## Hf₂ZrTiO₈ (#1)
DFT (PBEsol) results
remark: doubtful: it includes the strain energy of another functional's geometry
mixing energy relative to HfZrO₄ and HfTiO₄ in the Pc structure: 12.72 meV atom⁻¹